Calculated properties

With r2SCAN meta-GGA, we obtain for PtRhTe2 [Amm2] an enthalpy of formation of -0.2 eV/atom.
With r2SCAN+rVV10, we obtain for K3Tl3GeBr8 [R-3m, No. 166] an enthalpy of formation of -1.3 eV/atom.
Calculations on FeUBr6 [C2/m, No. 12] with r2SCAN+U+rVV10 yield an enthalpy of formation of -1.3 eV/atom.
With r2SCAN+U, we obtain for MnGeF6 [Fm-3m, No. 225] an enthalpy of formation of -2.8 eV/atom.
Calculations on Na3Ba2B6O12F [P63/m] with r2SCAN meta-GGA yield an enthalpy of formation of -2.8 eV/atom.
With r2SCAN meta-GGA, we obtain for LaCu7Zn5 [Imm2, No. 44] an enthalpy of formation of -0.1 eV/atom.
With r2SCAN meta-GGA, we obtain for CsLiHfS3 [Cmcm] an enthalpy of formation of -1.7 eV/atom.
Calculations on CaLaPdGe2 [C2/m, No. 12] with r2SCAN meta-GGA yield an enthalpy of formation of -0.9 eV/atom.
With r2SCAN+rVV10, we obtain for C17H17ClN2O [P-1, No. 2] an enthalpy of formation of -0.1 eV/atom.
Calculations on PdPtZn4 [C2/m, No. 12] with r2SCAN meta-GGA yield an enthalpy of formation of -0.4 eV/atom.
Calculations on Pr5CuBi3 [P6_3/mcm, No. 193] with r2SCAN+rVV10 yield an enthalpy of formation of -0.9 eV/atom.
Calculations on Cr2Pd9Sb [P4/mmm] with r2SCAN meta-GGA yield an enthalpy of formation of -0.2 eV/atom.
Calculations on triiron silicide [I4/mmm, No. 139] with r2SCAN meta-GGA yield an enthalpy of formation of -0.2 eV/atom. Measurements on Fe3Si (Fm-3m) find a formation enthalpy of -93.8 kJ/mol (298 K).
Calculations on Sc2CoAl4Ge2 [I4/mmm, No. 139] with r2SCAN meta-GGA yield an enthalpy of formation of -0.6 eV/atom.
With r2SCAN+U+rVV10, we obtain for CsTiBr4 [C2/c, No. 15] an enthalpy of formation of -1.6 eV/atom.
Calculations on ZrMnNi6 [P4/mmm, No. 123] with r2SCAN meta-GGA yield an enthalpy of formation of -0.3 eV/atom.